Formula, Space group, Case, Theory, Remark, Substitution energy E_sub [eV]
Ga6P2As3Sb, "Pmm2, #25", "point defect Cd_Ga (site 1 of 4), 1 out of 12", r²SCAN, doubtful, 1.09
PdNi6, "I4/mmm, #139", "point defect Au_Ni (site 2 of 3), 1 out of 30", N12, doubtful: it includes the strain energy of another functional's geometry, 0.31
Ag3BiSe4, "Pmn21, #31", "point defect As_Se (site 1 of 3), 1 out of 16", PBEsol, -, 0.76
TaS2, "R-3m, #166", "point defect Ru_Ta, 1 out of 8", r²SCAN+rVV10, -, 1.33